| compound | space group | case | method | result |
|---|---|---|---|---|
| tetragonal Pd5SbAs(112) slab | #123 | terminated by 2 Pd, with PdSbAs beneath | r2SCAN | outward displacement of the outermost Pd atoms relative to the slab centre -0.14 Å |
| monoclinic Ga3Mg9Sr(010) slab | #12 | terminated by a half layer of SrMgGa, with 2 Mg beneath | r2SCAN | outward displacement of the outermost Sr atoms relative to the slab centre -0.05 Å; outward displacement of the outermost Mg atoms relative to the slab centre 0.07 Å; outward displacement of the outermost Ga atoms relative to the slab centre -0.28 Å |